DFT results

LiSrCuF6 [P312] by hybrid DFT (HSE06) => lattice parameter a 5.149 Å, unit cell dimension c 5.203 Å
Fe5Ni7 [#12] by DFT (PBEsol) => lattice parameter a 10.50 Å, lattice parameter b 3.473 Å, unit cell dimension c 7.072 Å, theoretical density 8.885 g cm⁻³, average nearest-neighbor distance 2.446 Å, ∠(a, c) of the conventional cell 90.62 °